Computed values

compound  method  remark  work of separation per unit area [J/m2]
I4/mmm SrGa4(101) on Immm K2PtS2(011)  r2SCAN+rVV10  this method failed a lab check: work of separation  0.88